Simulation summary

[the RPA on a second structure type (on r2SCAN's orbitals)] lanthanum bismuthide [No. 225]: zinc-blende relative energy ΔEZB (RPA) = 637 meV/atom, absolute RPA energy difference from the zinc-blende structure = 637 meV/atom